r²SCAN+rVV10 predicts that a surface Si atom (bonded to 3 Si, and to Mo of the adsorbate; 0.1 Å above the adsorbate-free surface's top heavy atom) beside the adsorbed product of the step Si-H* + Mo(NtBu)2(NMe2)2 → Si-Mo(NtBu)2(NMe2)* + HNMe2 on H-terminated Si(100)-(2×1) (one H per dimer atom) (coverage 0.85 per nm²) (remark: the product may have lower forms) has a shortest Si–Si bond length of 2.37 Å, a longest Si–Si bond of 2.42 Å and a bond length between surface Si and adsorbate Mo of 2.62 Å.